[r²SCAN] dysprosium tungsten oxide (Dy₆WO₁₂) (P2₁/c) (remark: 4f moments left out): magnetization M = 0.00 μB per atom
[r²SCAN] barium lanthanum titanium oxide (Ba₉La₂Ti₁₂O₃₆) (Cm): magnetization M = 0.00 μB per atom
[r²SCAN] ZrO (Pm-3m): magnetization M = 0.00 μB per atom
[r²SCAN] HfMnFe4 (F-43m): magnetization M = 1.92 μB per atom
[r²SCAN] Lu3O4F (C2/c): magnetization M = 0.00 μB per atom
[r²SCAN] magnesium cobalt aluminum boride (MgCoAlB₆) (Pmma): magnetization M = 0.00 μB per atom
[r²SCAN] thallium barium oxide (TlBaO₃) (Imma): magnetization M = 0.00 μB per atom
[GGA-PBEsol] Ti₅Si₂C₃ (R3̄m): magnetization M = 0.00 μB per atom
[r²SCAN] ZrRu3C (Pm-3m): magnetization M = 0.00 μB per atom
[r2SCANh] NdGeTaO6 (P312) (remark: 4f moments left out): magnetization M = 0.00 μB per atom
[r²SCAN] SrLaZnTl intermetallic (P1̄): magnetization M = 0.00 μB per atom
[HSE] BaWNF₅ (Pmn2₁): magnetization M = 0.00 μB per atom
[r²SCAN] La₄YCu intermetallic (Cmcm): magnetization M = 0.00 μB per atom
[r2SCAN0] OF₂ (Aea2): magnetization M = 0.00 μB per atom
[r2SCAN+rVV10] magnesium tin arsenide (MgSnAs₂) (P4̄m2): magnetization M = 0.00 μB per atom
[r²SCAN] Ta₃NbTc₄ intermetallic (Im3̄m): magnetization M = 0.00 μB per atom
[r²SCAN] CaB₂O₄ (P6₃): magnetization M = 0.00 μB per atom
[r²SCAN] Ga₂CN (P4̄m2): magnetization M = 0.00 μB per atom
[r2SCAN+D4] CuGaCOCl₄ (P1̄): magnetization M = 0.00 μB per atom
[r²SCAN] scandium hafnium nitride (Sc₂Hf₅N₈) (Immm): magnetization M = 0.00 μB per atom
[r²SCAN] TiNbCN (R3m): magnetization M = 0.00 μB per atom
[r²SCAN] La₃Rh₉SiB₅ (P6̄m2): magnetization M = 0.00 μB per atom
[HSE] zinc gallium tin arsenide (ZnGa₂SnAs₄) (I4̄2m): magnetization M = 0.00 μB per atom
[GGA-PBEsol] VW₃ intermetallic (Fm3̄m): magnetization M = 0.00 μB per atom
[r2SCAN+rVV10] indium zirconium titanium selenide (In₄ZrTiSe₁₀) (P1): magnetization M = 0.00 μB per atom
[HSEsol] GeS (P6₃mc): magnetization M = 0.00 μB per atom
[r²SCAN] sodium palladium phosphide (Na₂Pd₅P₃) (C2/c): magnetization M = 0.00 μB per atom
[r²SCAN] ZrTaMn2Ni4Sb4 (I-4): magnetization M = 0.78 μB per atom
[r²SCAN] Ti4ReN2 (I4/mmm): magnetization M = 0.00 μB per atom
[r²SCAN] CoPtSi (Pnma): magnetization M = 0.23 μB per atom
[r2SCAN+rVV10] cubic K3Bi (Fm-3m): magnetization M = 0.00 μB per atom
[MS2] DyTiO₂N (Pna2₁) (remark: 4f moments left out): magnetization M = 0.00 μB per atom